In4PN2Sb [No. 6] | PET-OMAD-S (machine-learned potential) | polycrystalline shear wave velocity: 2.217 km/s | Debye temperature (elastic): 267.0 K
TiPtCuIn [No. 216], lattice parameters set to TiNiCuIn values | DFT-PBEsol | calculated band gap: 0.00 eV
La3Te2S [No. 164], P = 4 GPa | DFT-r2SCAN | a: 4.320 Å | c lattice constant: 10.95 Å | ρ: 6.608 g/cc | mean distance to the closest neighbouring atom: 3.046 Å | distance from tellurium to the closest atom in its first coordination shell: 3.172 Å | longest Te bond length in the first coordination shell: 3.193 Å
RbY2TlSe4 [P-6m2] | DFT-r2SCAN | average volume per atom: 29.9 Å3/atom
Y2AgHgGa4Al2 [C222] | WC (remark: doubtful: it includes the strain energy of another functional's geometry) | heat of formation: -0.43 eV atom⁻¹
MgNiSb [No. 216], lattice parameters set to InNiSb values | DFT-r2SCAN | net spin moment: 0.00 Bohr magnetons per atom
Li3SeO4F [No. 215] | DFT-r2SCAN | heat of formation: -1.82 eV atom⁻¹
CsTlBa2Br6 [No. 146] | DFT-PBEsol | C33: 14.50 GPa | C44: 4.82 GPa | Poisson's ratio (Hill): 0.384 | polycrystalline longitudinal sound velocity: 2.201 km/s | polycrystalline shear wave velocity: 0.954 km/s | Debye temperature (elastic): 91.26 K
Al3NPAs [No. 44] | LDA (VWN) (remark: doubtful) | orientationally averaged effective hole mass (harmonic average): 0.314 m_0
Y3O4Br [No. 123] | DD-r²SCANH | calculated minimum direct band gap: 4.353 eV
Y2AlGaO4S2 [I4mm] | BEEF-vdW (remark: doubtful) | orientationally averaged effective hole mass (harmonic average): 0.826 m_0
Fe2BiNbO6 [No. 146] | r²SCAN+rVV10 | lowest zone-center optical phonon frequency (negative if imaginary): -104.0 1/cm
HfSn3O8 [No. 47] | DFT-r2SCAN | G_H: 101.5 GPa | E_VRH: 262.9 GPa | Poisson's ratio (Hill): 0.295 | polycrystalline longitudinal sound velocity: 6.822 km/s | polycrystalline shear wave velocity: 3.679 km/s
NiCo2Si2 [No. 156], lattice parameters set to NiCo2Ge2 values | DFT-PBEsol | N(E) within ~0.2 eV of E_F: 0.852 states/eV per atom | intraband plasma frequency ω_p (isotropic average): 3.993 eV | intraband plasma energy for polarisation parallel to the basal plane: 4.369 eV | c-axis unscreened plasma energy: 3.106 eV | direction-averaged ρλ: 10.69 10⁻¹⁶ Ω m² | ρλ figure of merit for basal-plane transport: 8.882 10⁻¹⁶ Ω m²
Li7TaO6 [R3], -1.2% uniaxial strain along [0001] | DFT-PBEsol | elastic strain energy: 0.605 meV/atom | uniaxial stress (+ tensile, − compressive): -1.762 GPa
H3F2 [P1], at 6 GPa | HSE06+BSE | E_B of the lowest-lying direct exciton: 2.098 eV | spectral position of the lowest-energy bright exciton: 8.798 eV | real part of the complex refractive index at 589 nm with excitonic effects: 1.435
CaAl2Te4 [No. 97] | PBEsol+D3(BJ) | lowest zone-center optical phonon frequency (negative if imaginary): 40.98 1/cm
MgHf3N4 [No. 221], strained +2.4% in shear between [001] and [110] | LAK | N(E) within ~0.2 eV of E_F: 0.142 states/eV per atom | elastic strain energy: 3.599 meV/atom | shearing stress (τ): 4.246 GPa
RaBe2AsP [No. 63] | DFT-HSE06 | calculated band gap: 0.93 eV
Sr2Mn2OTe2F2 [No. 139], -1.5% [110] uniaxial strain, lateral dimensions fixed | DFT-r2SCAN | lowest zone-center optical phonon frequency (negative if imaginary): 71.53 1/cm
Sc2Cd [No. 63] | SOGGA | heat of formation: -0.21 eV atom⁻¹
SrAl2C2 [P-3m1] | r²SCAN+SOC | average volume per atom: 14.1 Å3/atom
La2AsN [No. 123] | PBEsol+SOC | calculated band gap: 0.00 eV
CdHg2Zn2Se5 [R3m], +1.2% biaxial strain in the (0001) plane | DFT-PBEsol | elastic strain energy: 2.077 meV/atom | mean in-plane stress σ_∥ (positive = tensile): 1.058 GPa
ZnHgS2 [No. 115] | DFT-r2SCAN | energy of mixing ΔE_mix (reference states: ZnS and HgS, both in space group F-43m): 19.09 meV/atom
Ta2NbC3 [Immm] | MACE-MPA-0 (machine-learned potential) | bulk modulus K: 368 GPa
Ti2W3 [No. 166], biaxial ε_∥ = +3%, (0001) plane | DFT-PBEsol (remark: without LO-TO splitting) | ω_max(Γ): 266 1/cm
Pt2Ni2CuRu3 [Fmmm], +2% biaxial strain in the (001) plane, other dimensions held | DFT (LDA) | N(E) within ~0.2 eV of E_F: 1.645 states/eV per atom
NiAs-type IrSn, biaxial ε_∥ = +0.5%, (11-20) plane | optB88-vdW | lowest zone-center optical phonon frequency (negative if imaginary): 92.54 1/cm
ScInSe2 [No. 194], biaxial ε_∥ = -1%, (0001) plane | DFT-HSE06 | average volume per atom: 25.1 Å3/atom
NaLi2Zr3Rh3Sn3 [No. 44] | SG4 | heat of formation: -0.69 eV atom⁻¹
Sr2Ag6AlGa3 [P-6m2] | DFT-HSE06 | calculated band gap: 0.00 eV